Calculated properties

* GaGe (space group Cmc21): DFT (PBEsol) mean density of states in a window of roughly ±0.2 eV centred on E_F 0.154 states/eV per atom, mean carrier speed at the Fermi energy 11.12 10⁵ m/s, isotropically averaged Drude plasma energy 5.384 eV, orientation-averaged ρλ product 23.28 10⁻¹⁶ Ω m²
* AgSn2 (space group Fm-3m): DFT (PBEsol) (remark: doubtful) mean density of states in a window of roughly ±0.2 eV centred on E_F 0.524 states/eV per atom, mean carrier speed at the Fermi energy 10.46 10⁵ m/s
* WMoAl2 (space group Pm): HSE06 hybrid DFT mean density of states in a window of roughly ±0.2 eV centred on E_F 0.404 states/eV per atom
* V4SnN2Se (space group P-6m2): LDA+U mean density of states in a window of roughly ±0.2 eV centred on E_F 0.471 states/eV per atom, spin polarisation in the vicinity of the Fermi level 20.21 %, highest spin magnetic moment among all atomic sites 0.708 μB
* CGe2Si7 (space group R3m): r2SCAN meta-GGA mean density of states in a window of roughly ±0.2 eV centred on E_F 0.034 states/eV per atom
* Ti2Rh2Co3Ni (space group Fmmm): r2SCAN+SOC mean density of states in a window of roughly ±0.2 eV centred on E_F 0.900 states/eV per atom
* Sc2S (space group P-3m1), uniaxially strained by +1.2% along [1-100]: WC mean density of states in a window of roughly ±0.2 eV centred on E_F 1.051 states/eV per atom, mean carrier speed at the Fermi energy 2.151 10⁵ m/s, strain energy 1.091 meV atom⁻¹, uniaxial stress σ (positive in tension) 1.272 GPa
* Ni4W (space group I4/m): HSEsol mean density of states in a window of roughly ±0.2 eV centred on E_F 0.509 states/eV per atom
* TiNb2 (space group Fd-3m), on the lattice of TiW2: TPSS mean density of states in a window of roughly ±0.2 eV centred on E_F 1.884 states/eV per atom
* HfZr3C4 (space group Cmmm): r2SCAN meta-GGA mean density of states in a window of roughly ±0.2 eV centred on E_F 0.127 states/eV per atom
* CuAu-I-type MnNi: HSE06 hybrid DFT mean density of states in a window of roughly ±0.2 eV centred on E_F 0.125 states/eV per atom, spin polarisation in the vicinity of the Fermi level 100 %, highest spin magnetic moment among all atomic sites 4.072 μB
* Ti3WRu4 (space group P4/mmm): AM05 mean density of states in a window of roughly ±0.2 eV centred on E_F 0.584 states/eV per atom
* La2Pd2PBiO2 (space group P4mm): r2SCAN+D3(BJ)-ATM mean density of states in a window of roughly ±0.2 eV centred on E_F 0.463 states/eV per atom
* Y2PtO2 (space group I4/mmm): AM05 (remark: doubtful) mean density of states in a window of roughly ±0.2 eV centred on E_F 0.009 states/eV per atom
* LaSiAl3 (space group I4mm): HSE06 hybrid DFT mean density of states in a window of roughly ±0.2 eV centred on E_F 0.301 states/eV per atom, G_VRH 28.97 GPa, polycrystalline Young's modulus (Hill) 77.61 GPa, single-crystal elastic constant C11 106.3 GPa, single-crystal elastic constant C12 68.63 GPa, single-crystal elastic constant C13 59.83 GPa
* CuSbTe (space group Pmn21): AM05 mean density of states in a window of roughly ±0.2 eV centred on E_F 0.381 states/eV per atom
* ScGa2 (space group P6/mmm): HSE06 hybrid DFT mean density of states in a window of roughly ±0.2 eV centred on E_F 0.324 states/eV per atom, mean carrier speed at the Fermi energy 7.045 10⁵ m/s
* Pt3SeS3Te2 (space group P3m1), +2.4% biaxial strain parallel to (0001), zero out-of-plane strain: optB88-vdW mean density of states in a window of roughly ±0.2 eV centred on E_F 0.401 states/eV per atom
* Ni3Sn (space group P63/mmc), uniaxially strained by -2.4% along [1-100]: r2SCAN meta-GGA mean density of states in a window of roughly ±0.2 eV centred on E_F 0.576 states/eV per atom, strain energy 5.397 meV atom⁻¹, uniaxial stress σ (positive in tension) -5.764 GPa
* CoWP2 (space group P63/mmc): DFT (PBEsol) mean density of states in a window of roughly ±0.2 eV centred on E_F 0.468 states/eV per atom
* SrCaPtZn (space group F-43m): SG4 mean density of states in a window of roughly ±0.2 eV centred on E_F 0.649 states/eV per atom, mean carrier speed at the Fermi energy 6.420 10⁵ m/s
* SrCu2GeP (space group I4mm): r2SCAN meta-GGA mean density of states in a window of roughly ±0.2 eV centred on E_F 0.233 states/eV per atom, isotropically averaged Drude plasma energy 4.537 eV, bare in-plane plasma frequency ω_p,ab 4.797 eV, bare c-axis plasma frequency ω_p,c 3.964 eV, orientation-averaged ρλ product 18.73 10⁻¹⁶ Ω m², product of resistivity and electron mean free path in the ab plane 17.32 10⁻¹⁶ Ω m²
* WPt2Cu (space group Pmmm): HSE06 hybrid DFT mean density of states in a window of roughly ±0.2 eV centred on E_F 0.513 states/eV per atom, mean carrier speed at the Fermi energy 5.744 10⁵ m/s, G_VRH 115.0 GPa, polycrystalline Young's modulus (Hill) 301.7 GPa, ν_VRH 0.311, longitudinal acoustic velocity (polycrystalline average) 4.776 km s⁻¹
* Fe2PtPd (space group P4/mmm): HSE06 hybrid DFT mean density of states in a window of roughly ±0.2 eV centred on E_F 0.393 states/eV per atom, spin polarisation in the vicinity of the Fermi level -58.99 %, highest spin magnetic moment among all atomic sites 3.525 μB